Within HSE12, Heusler AlNbRu₂ is found to have a density of states within about 0.4 eV of the Fermi level of 0.013 states/eV per atom.

Within r²SCAN, CoGe₃Ni₄Y₂ in P-4m2 is found to have a density of states within about 0.4 eV of the Fermi level of 0.606 states/eV per atom, a spin polarisation near the Fermi level of -18.02 % and a largest spin moment on one atom of 1.982 μB.